First-principles data

At the r2SCAN level, face-centred cubic iridium (100) surface carrying one nitrogen adatom per surface cell (surface area per cell: 118 Å²) (remark: not checked against measurements) shows a k∥-conserving fraction of electron reflection of 0.72 and a fraction of electrons reflected into a different band of 0.28.